Within PET-MAD-S 1.6 (machine-learned potential), Sc<sub>4</sub>AlInSi<sub>4</sub> (scandium aluminum indium silicide) (P4/m, No. 83) is found to have a volume of 18.1 Å³/atom. Within r2SCAN, Al<sub>4</sub>As<sub>3</sub>Ga<sub>4</sub>P<sub>5</sub> (P3m1, No. 156) is found to have a theoretical band gap of 1.38 eV. Within PBEsol, SSe<sub>3</sub>Sn<sub>4</sub> (P4/mmm, No. 123) is found to have a volume of 25.7 Å³/atom. Within LDA, As<sub>3</sub>B<sub>4</sub>N (P-43m, No. 215) is found to have a shear modulus (Hill average) of 155.8 GPa, a Young's modulus (Hill average) of 362.5 GPa, an elastic constant C11 of 347.1 GPa, an elastic constant C12 of 95.92 GPa and an elastic constant C44 of 179.9 GPa. CdSn<sub>3</sub>O<sub>4</sub> (cadmium tin oxide) (I4mm, No. 107) (P = 6 GPa) was studied in r2SCAN+D3(BJ), where its theoretical band gap equals 0.49 eV. BaGa<sub>3</sub>H<sub>3</sub>Ra<sub>2</sub>Si<sub>3</sub> (R3, No. 146) (using the BaRa<sub>2</sub>Al<sub>3</sub>Si<sub>3</sub>H<sub>3</sub> cell parameters) was studied in PET-MAD-S 1.6 (machine-learned potential), where its elastic constant C44 equals 28.64 GPa, its Poisson's ratio (Hill average) equals 0.231, its longitudinal speed of sound in a polycrystal equals 3.801 km/s, its transverse speed of sound in a polycrystal equals 2.248 km/s and its elastic Debye temperature equals 262.4 K. Hg<sub>3</sub>Mg<sub>2</sub>Se<sub>4</sub>Te (Imm2, No. 44) was studied in MACE-MPA-0 (machine-learned potential), where its shear modulus (Hill average) equals 14.21 GPa, its Young's modulus (Hill average) equals 37.94 GPa, its Poisson's ratio (Hill average) equals 0.335, its longitudinal speed of sound in a polycrystal equals 3.115 km/s, its transverse speed of sound in a polycrystal equals 1.553 km/s and its elastic Debye temperature equals 165.5 K. Within LDA, CsBe<sub>4</sub>Sb<sub>3</sub> (cesium beryllium antimonide) (P4/mmm, No. 123) (using the CsBe<sub>4</sub>As<sub>3</sub> cell parameters) is found to have a density of states within about 0.2 eV of the Fermi level of 0.083 states/eV per atom. intermetallic CaCuBi (Pnma, No. 62) was studied in PBEsol, where its lowest optical phonon at the zone centre (negative if imaginary) equals 42.05 cm⁻¹. C8H7BrO2 (P-1) (at 2 GPa) was studied in HSE06+D3(BJ), where its mean electron mass equals 5.41 m_e. Within PBEsol, intermetallic ZrCrPt<sub>6</sub> (P4/mmm, No. 123) (remark: doubtful) is found to have a magnetocrystalline anisotropy (positive for an easy axis) of 0.027 meV/atom. Ba<sub>4</sub>BiI<sub>5</sub> (barium bismuth iodide) (Immm, No. 71) was studied in r2SCAN, where its volume equals 49.8 Å³/atom. Within PBEsol+D3(BJ), intermetallic CsSrBi (P4/nmm, No. 129) (P = 1 GPa) is found to have a volume of 42.7 Å³/atom. CrCu<sub>2</sub>ZnN (chromium copper zinc nitride) (P4/mmm, No. 123) (-3% (001) biaxial strain) was studied in r2SCAN, where its theoretical band gap equals 0.00 eV. Within HSE06, Na2AuCoO4 (Pm) is found to have a theoretical band gap of 3.57 eV. H2AlCl5 (P1) was studied in SevenNet-l3i5+D3(BJ) (machine-learned potential) (remark: without LO-TO splitting), where its top optical phonon equals 2695 cm-1.